With DFT (r2SCAN), we obtain for NiSrGe2Si (space group I4mm) a magnitude of the Ni quadrupole coupling constant of 7.80 MHz, a highest nuclear quadrupole resonance frequency of nickel of 3.90 MHz, an electric field gradient Vzz at Ge of 11.9 ×10²¹ V/m², a ηQ(Ge) of 0.31, a magnitude of the Ge quadrupole coupling constant of 56.5 MHz and a highest nuclear quadrupole resonance frequency of germanium of 9.35 MHz.
Calculations on GaMo4Te4Se4 (space group F-43m) with DFT (r2SCAN) yield a magnitude of the Mo quadrupole coupling constant of 1.47 MHz, a highest nuclear quadrupole resonance frequency of molybdenum of 0.420 MHz, an electric field gradient Vzz at Te of 16.4 ×10²¹ V/m², a ηQ(Te) of 0.04, an electric field gradient Vzz at Se of -9.89 ×10²¹ V/m² and a ηQ(Se) of 0.23.